DFT results

Task: estimate the r²SCAN+U result for CaCuO₂ in #63.
Answer: theoretical density 4.67 g cm⁻³ and energy above the convex hull of competing phases 19 meV/atom

As measured, NiS (millerite, R3m) has a density of 5.41 g/cm³ and a cohesive energy of 4.12 eV per atom.
Task: estimate the r2SCAN result for NiS in P213.
Answer: theoretical density 4.95 g cm⁻³, energy above the convex hull of competing phases 81 meV/atom, atomization energy per atom 4.21 eV/atom and N(E_F) 0.70 per eV per atom